Computed values

[MS1] calcium copper fluoride (CaCuF6) (space group R-3, no. 148) (remark: doubtful: it includes the strain energy of another functional's geometry): energy of formation = -2.15 eV/atom
[r²SCAN+SOC] BaPdInSn2 (space group I4mm): energy of formation = -0.67 eV/atom
[DFT (PBEsol)] CaRh2 (space group Fd-3m): energy of formation = -0.37 eV/atom
[optPBE-vdW] CdZnGe2As4 (space group I-4, no. 82): energy of formation = -0.11 eV/atom
[r2SCAN meta-GGA] chalcopyrite CdGeAs2 (space group I-42d, no. 122): energy of formation = -0.16 eV/atom; vs measured: formation enthalpy = -64.8 kJ/mol
[RPA@r²SCAN] calcium zinc oxide (Ca2ZnO3) (space group P-3m1, no. 164): energy of formation = -2.66 eV/atom
[LAK] CaPt2SiGe (space group I4mm, no. 107): energy of formation = -0.81 eV/atom
[DFT-LDA] strontium molybdenum oxide (SrMoO4) (space group Cmcm, no. 63): energy of formation = -2.84 eV/atom; vs measured: SrMoO4 (I41/a): formation enthalpy = -369.8 kcal/mol (298 K)
[revTPSS] CaNi (space group P63/mmc) (remark: doubtful: it includes the strain energy of another functional's geometry): energy of formation = 0.09 eV/atom
[r²SCAN+rVV10] titanium copper boride (Ti3CuB4) (space group Pmmm, no. 47) (remark: doubtful: it includes the strain energy of another functional's geometry): energy of formation = -0.86 eV/atom
[MACE-MPA-0 (machine-learned potential)] CuY3N2S2 (space group P-4m2): energy of formation = -1.30 eV/atom
[DFT-LDA] WMo2S5Se (space group P3m1, no. 156) (remark: doubtful: it includes the strain energy of another functional's geometry): energy of formation = -1.01 eV/atom